First-principles data

B1 MgO, epitaxial (001) film fully strained on TiN, I4/mmm phase
functional: DFT (LDA)
remark: not checked against measurements; functionals give different space groups
calculated band-gap energy: 5.00 eV

amorphous In-Ga-Zn-O (In:Ga:Zn = 3:1:1), Ga atom (with a share of the trapped electrons; neighbours O at 1.87, 1.94 and 2.11 Å; nearest metal Zn at 2.33 Å; 1.09 Å from the defect) at an O vacancy holding one H (charge -1; as H on metal; the missing O was bonded to 2 In and 1 Zn; nearest metals Ga at 1.1 Å, Zn at 1.8 Å, Zn at 2.0 Å, In at 3.3 Å and Zn at 3.4 Å)
functional: r2SCAN ΔSCF
remark: not checked against measurements; a learned potential made the glass; it may ionize in a larger cell; metals trap two of the electrons, and in HSE06 such forms are almost never as stable as charge +1; without the cell's charged background, about 0.2 eV higher per unit of positive charge
XPS chemical shift ΔE$_b$ of the Ga 2p level relative to its mean in the defect-free film: -0.30 eV

In-substituted polar orthorhombic HfO$_2$ with In on 12.5% of cation sites and 3.12% of the O sites vacant to compensate it, zero pressure, single Hf$_{28}$In$_4$O$_{62}$ SQS realization, uniform (no nucleation or domain walls) switching via Pbcm with through-plane O displacement past the cations
functional: HSE06 on r2SCAN+rVV10 geometries
remark: not checked against measurements
activation barrier for ferroelectric switching: 179.5 meV per formula unit

amorphous InGaZnO$_4$, O atom (bonded to 2 In, 1 Ga and 1 Zn; 3.40 Å from the defect) at an O vacancy (charge +2; the missing O was bonded to 2 Ga and 1 Zn; nearest metals Ga at 2.3 Å, Zn at 2.6 Å, Ga at 3.0 Å, Ga at 3.4 Å and Zn at 3.4 Å)
functional: DFT (r2SCAN)
remark: not checked against measurements; a learned potential made the glass; without the cell's charged background, about 0.2 eV higher per unit of positive charge; with the core hole its sign may differ
initial-state O 1s core-level shift (CLS) from the mean O binding energy in the defect-free film: -0.22 eV
initial-state O 1s core-level shift (CLS) from the same atom's binding energy in the pristine structure: -0.29 eV

YRh2 [Fd-3m], r2SCAN structure
functional: LAK + Boltzmann transport with a constant relaxation time
remark: the same calculation in r2SCAN missed its lab check on Hall coefficients for a constant mean free path
initial slope dρ_H/dB of the ordinary Hall resistivity at 295 K (negative if electron-like): 1.01 ×10⁻¹⁰ m³/C

Li$_2$PdIn [No. 216], geometry optimized at the r²SCAN level
functional: HSE06 + Boltzmann transport with a constant mean free path
remark: not checked against measurements
transverse Lorentz-force magnetoresistance Δρ/ρ (mean over three axes, B × MFP = 100 T nm): 0.44 %
transverse Lorentz-force magnetoresistance Δρ/ρ (mean over three axes, B × MFP = 1000 T nm): 18 %
three-axis-averaged longitudinal orbital magnetoresistance at Bλ = 100 T·nm: 0.17 %
three-axis-averaged longitudinal orbital magnetoresistance at Bλ = 1000 T·nm: 6.1 %

H$_2$SO$_4$-aided reaction of Si(NHSiH$_3$)$_3$-NH$_2$ (SiN cluster model) with liquid water to break the Si-N bond, microsolvated by 3 additional H2O, c(preassociated etchant) = 1 mol/L, associative path
functional: B3LYP-D4/C-PCM
remark: this method missed its lab check; ωB97M-V's Si-N barriers are far below those from measured etch rates
free energy difference at 25 °C between the two points that fix the ωB97M-V barrier (upper minus lower): 48.2 kJ/mol

SiGe cluster model Ge(SiH$_3$)$_2$(OH)-H undergoing Ge-H oxidation by aqueous HO$_2$⁻, 3 additional explicit water molecules, 1 M etchant, stepwise oxidation
functional: ωB97M-V/C-PCM//B3LYP-D4
remark: this method missed its lab check; no saddle was found, so a constrained structure stands in for it
G(TS1) − G(separated reactants) for Ge–O formation at 25 °C: 28.0 kJ/mol

NiSi$_2$ [No. 225], free-standing wire, 0.63 nm across and running along [110],, 9 atoms per unit cell, composition Ni$_3$Si$_6$
functional: RPBE on rescaled r2SCAN geometries
N(E$_F$): 0.347 states/(eV atom)

gaseous GaMe(NH3)⁺, doublet, cation of: ammine(methyl)gallium
functional: ωB97X-D3(BJ)
Ga–C distance: 1.982 angstrom
Ga–N distance: 2.141 angstrom
C–Ga–N valence angle: 107 deg

CH$_3$/NiAl(110), clean surface, molecular adsorption, coverage 1.08 nm⁻²
functional: r2SCAN+rVV10
remark: this method missed its lab check
adsorption energy E$_{ads}$ (negative = exothermic): -1.66 eV

amorphous In-Ga-Zn-O (In:Ga:Zn = 5:1:3), O atom (bonded to 2 In and 1 Ga; 2.92 Å from the defect) at an O vacancy holding two H (charge 0; as two H on metals; the missing O was bonded to 3 In and 1 Zn; nearest metals In at 1.9 Å, In at 2.5 Å, In at 2.5 Å, Zn at 2.6 Å and In at 3.6 Å)
functional: DFT (r2SCAN)
remark: not checked against measurements; a learned potential made the glass; with the core hole its sign may differ
initial-state O 1s core-level shift (CLS) from the mean O binding energy in the defect-free film: 0.00 eV
initial-state O 1s core-level shift (CLS) from the same atom's binding energy in the pristine structure: 0.11 eV

CaRu2Ge2 [I4/mmm], r2SCAN structure
functional: DFT-PBEsol
Fermi velocity averaged over the Fermi surface: 3.91 ×10⁵ m/s

beta-Ga$_2$O$_3$ [No. 12], Ag$_{Ga}$, 6-coordinate Ga site, mean Ga–O bond length 2.00 Å, spin-only moments 1 μB (charge -1) and 0 μB (charge -2)
functional: r2SCAN + one-dimensional multiphonon theory with HSE06 coupling
remark: the host also self-traps holes; other routes probably dominate; depends on where the coupling is taken; such values missed their lab check badly, and real capture can be far faster
direct multiphonon hole capture cross-section at 300 K, charge state -2: 8.5e-19 cm²

4H-SiC(0001), with one OH on each top Si atom, ordered monolayer of the silanetriol C18H40O3Si (O-H* + R-Si(OH)3 → O-Si(OH)2R* + H2O, R = octadecyl), Γ = 4.07 molecules nm⁻², 1/cell
functional: rev-vdW-DF2
remark: not checked against measurements; on the hexagonally stacked one of this polytype's two terraces; the silanes aren't cross-linked
grafting energy per molecule from the vapour onto the ungrafted surface (favourable when negative): -1.88 eV
energy change per unit area on reaction of the gas with the uncoated surface (negative if energy is released): -7.7 eV/nm²

amorphous In-Ga-Zn-O (In:Ga:Zn = 5:1:6), O atom (bonded to 2 In and 2 Zn; 3.75 Å from the defect) at an O vacancy (charge +2; the missing O was bonded to 2 In and 2 Zn; nearest metals Zn at 2.0 Å, Zn at 2.4 Å, In at 2.4 Å, In at 2.7 Å and Zn at 3.0 Å)
functional: LAK on r2SCAN geometries
remark: such values missed their lab check; a learned potential made the glass
C_Q(¹⁷O): 2.69 MHz